DFT results

Compound & Symmetry & Case & Functional & Result \\
\hline
Li$_{4}$NbO$_{4}$ & I4/m, tetragonal & under an applied pressure of 12 GPa & DFT-PBEsol & electronic DOS in a window of about ±0.2 eV centered on the Fermi energy 0.027 states/eV per atom \\
Pb$_{2}$SnTiO$_{6}$ & Pmm2, orthorhombic & - & DFT-PBEsol & formation enthalpy -1.86 eV atom⁻¹ \\
Ba$_{2}$HfPbO$_{6}$ & P4/mmm, tetragonal & - & DFT-r2SCAN & m$_{e}$* 0.21 m0 \\
ordered InTe$_{0.5}$Se$_{0.5}$ & P4/mmm, tetragonal & - & MACE-MPA-0 (machine-learned potential) & lowest optical phonon frequency at Γ (imaginary shown as negative) -51.00 cm^-1 \\